formula & system & theory & remark & harm. freq. [cm-1] & harmonic frequency with H replaced by D [cm-1] \\
\hline
α-cristobalite SiO$_{2}$(101) surface with 4.9 single silanol groups per nm² & band of the rock of CH3 bonded to Si (the lower in wavenumber of 2 such; one mode per cell) at the reacting site after the step O-H* + SiMe3(NEt2) → O-SiMe2(NEt2)* + CH4, 1.6 nm² cell & r2SCAN+rVV10 & such values missed their lab check in r2SCAN+rVV10; the product may have lower forms & 746 & 584 \\